Calculated properties

triclinic ordered P2Se0.75S0.25 (P1) | vdW-DF3-opt1 (remark: doubtful: it includes the strain energy of another functional's geometry) | energy of mixing from P2Se and P2S in the C2/m structure: 0.171 meV/atom